crystal & symmetry & theory & remark & energy of mixing from CoNi4Al5 and CoNi4Si5 in the Cmmm structure [meV/atom] \\
\hline
CoNi$_4$AlSi$_4$ & Cmmm & SCAN & doubtful: it includes the strain energy of another functional's geometry & -14.55 \\